Calculated properties

Task: estimate the mBEEF result for a neutral Ti vacancy in Zr2TiGe2 (space group P4/mbm) (30-atom cell).
Answer: density of states within about 0.4 eV of the Fermi energy 0.753 states/eV per atom

Task: estimate the HSEsol+SOC result for ordered Ta0.5Nb1.5CN (space group P-6m2, No. 187).
Answer: density of states within about 0.4 eV of the Fermi energy 0.317 states/eV per atom

Q: What does rMS-RPBEl give for Nb4Hf2CN5 (space group P3m1, No. 156)?
A: The density of states within about 0.4 eV of the Fermi energy is 0.309 states/eV per atom.

Q: What does hybrid DFT (HSE06) give for a neutral interstitial H atom (H_{i}) in Zn2PdZr2 (space group P4/mbm, No. 127) (30-atom cell)?
A: The density of states within about 0.4 eV of the Fermi energy is 0.518 states/eV per atom.

Task: estimate the DFT (r2SCAN) result for a neutral W vacancy (next to 4 Mo and 4 W) in W3Mo (space group P4/mmm) (32-atom cell).
Answer: density of states within about 0.4 eV of the Fermi energy 0.479 states/eV per atom

Q: What does DFT-PBEsol give for a neutral Ba monovacancy (VBa) in Sr7Ba2 (space group P-3m1, No. 164) (36-atom cell)?
A: The density of states within about 0.4 eV of the Fermi energy is 1.391 states/eV per atom.

Task: estimate the BLYP result for a Fe-for-Nb substitution (FeNb) in A15 triniobium aluminide (1 in 24).
Answer: density of states within about 0.4 eV of the Fermi energy 1.211 states/eV per atom

Q: What does r²SCAN+SOC give for neutral antisite Se on the Pt sublattice (SePt) (site 2 of 5) in ordered PtS0.4Se0.6Te (space group P3m1, No. 156) (60-atom cell)?
A: The density of states within about 0.4 eV of the Fermi energy is 0.287 states/eV per atom.

Q: What does SG4 give for an Ag-for-Cu substitution (AgCu) in CuZrGeAs (space group P4/nmm, No. 129) (1 in 8)?
A: The density of states within about 0.4 eV of the Fermi energy is 0.200 states/eV per atom.

Q: What does DFT (r2SCAN) give for Co7Ti4Ge6 (space group Im-3m, No. 229)?
A: The density of states within about 0.4 eV of the Fermi energy is 0.739 states/eV per atom.

Task: estimate the HISS result for a F-for-O substitution (FO) in NbHfSrBaO6 (space group F-43m, No. 216) (1 in 24).
Answer: density of states within about 0.4 eV of the Fermi energy 0.228 states/eV per atom

Q: What does BEEF-vdW give for ordered Nb5Mo0.5W0.5Sn2 (space group I-42m, No. 121)?
A: The density of states within about 0.4 eV of the Fermi energy is 1.018 states/eV per atom.

Task: estimate the DFT (r2SCAN) result for Ti4SnTe8 (space group F-43m).
Answer: density of states within about 0.4 eV of the Fermi energy 0.546 states/eV per atom, electron spin polarization in an energy window around E_F 79.70 % and largest single-site spin moment (m_max) 0.866 μB

Q: What does DFT (r2SCAN) give for neutral interstitial Ca (Ca_{i}) in GaZn3Pt4Ca2 (space group P-4m2, No. 115) (30-atom cell)?
A: The density of states within about 0.4 eV of the Fermi energy is 0.331 states/eV per atom.

Q: What does r²SCAN+SOC give for BiPd6Ta (space group P4/mmm, No. 123)?
A: The density of states within about 0.4 eV of the Fermi energy is 0.484 states/eV per atom.

Q: What does DFT (r2SCAN) give for a Ni-for-Cu substitution (NiCu) in Cu2RhBa2 (space group R-3m, No. 166) (1 in 14)?
A: The density of states within about 0.4 eV of the Fermi energy is 0.759 states/eV per atom.